Mo((CH3)3CN)2Cl2 adsorbed on Mo(110) precovered with 2.3 (CH3)3CN per nm², 1.75 nm² surface supercell
functional: rev-vdW-DF2
remark: it may split as it lands
longest Mo-Cl bond length within the adsorbate: 2.73 Å